Simulation summary

monolayer antimonene/V (100)
functional: r²SCAN+rVV10 with HSE06 band edges
remark: the sheet didn't stay whole; this method failed a lab check: a barrier's change between two contacts, against spectra
Schottky barrier Φn: 1.168 eV
Schottky barrier Φp: 0.302 eV

TiIr₃ (100) (Pm3̄m) on a BaWO₄ (001) (I4₁/a) substrate
functional: r²SCAN+rVV10 with HSE06 band edges
remark: this method failed a lab check: a barrier's change between two metals on one substrate
Schottky barrier Φn: 2.14 eV
Schottky barrier Φp: 4.08 eV

monolayer MoSe₂/NiAl (110)
functional: r²SCAN+rVV10 with HSE06 band edges
remark: this method failed a lab check: a barrier's change between two contacts, against spectra
Schottky barrier Φn: 0.678 eV
Schottky barrier Φp: 1.128 eV

RuAl (110) (Pm3̄m) on an AlSb (110) (F4̄3m) substrate
functional: r²SCAN+rVV10 with HSE06 band edges
remark: this method failed a lab check: a barrier's change between two metals on one substrate
Schottky barrier Φn: 0.90 eV
Schottky barrier Φp: 0.66 eV